When PtSi on Si(001), with segregated Cl is calculated with r2SCAN with HSE06 band edges (remark: this method failed its lab check), the n-type SBH is 0.81 eV and the p-type SBH is 0.31 eV. We ran r2SCAN+rVV10 with HSE06 band edges on WSi2N4 monolayer contacted by In(001) (remark: this method failed a lab check: a barrier's change between two contacts, against spectra) and found that its n-type SBH is 0.889 eV and its p-type SBH is 1.806 eV.